Calculated properties

* Ga₂AsPS₆Se₂ (P1): WC (remark: doubtful: it includes the strain energy of another functional's geometry) energy of mixing from GaAsS3Se and GaPS3Se in the P1 structure 0.816 meV/atom